Crystal, Case, Theory, Remark, Activation energy for migration of the Cl interstitial or interstitialcy along [1̄11] [eV]
Cl diffusion along the coincidence interface between Mo (110) and Ti (0001), "matched at 15:14 surface cells, rotated by 0.4°, Ti strained by 1.4% and -0.6%", GGA-PBEsol, "the same calculation in r2SCAN missed its lab check; an idealized interface; metastable, as the host can rebuild around the defect; the defect probably lies lower away from the interface; not relaxed in its magnetic state; may depend on the cell's width; the interface's composition is only metastable; a lower structure of the clean boundary exists", 3.45